(101) surface of α-cristobalite SiO2 with 4.9 Q³ silanols/nm², band of the bend of OH bonded to Si (mixed with the motion of the slab's own bonds; 2 modes per cell) at the reacting site after the step O-MoCl4* + BEt3 → O-MoEtCl3* + BEt2Cl (earlier: MoCl5 binds at O-H and loses Cl as HCl), 1.6 nm² supercell / r²SCAN+rVV10 (remark: such values missed their lab check in r2SCAN+rVV10; the product may have lower forms; less sure, as it couples to atoms that were held) / harmonic wavenumber of the band's lowest mode 830 cm-1 / harmonic wavenumber of the band's highest mode 854 cm-1
silicon (100)-(2×1) surface with one OH group and one hydrogen atom per dimer and the groups lined up on one side of the row, band of the Si-O stretch of OH bonded to Si (mixed with the motion of the slab's own bonds; 4 modes per cell), 1.2 nm² supercell / r²SCAN+rVV10 / harmonic wavenumber of the band's lowest mode 800 cm-1 / harmonic wavenumber of the band's highest mode 829 cm-1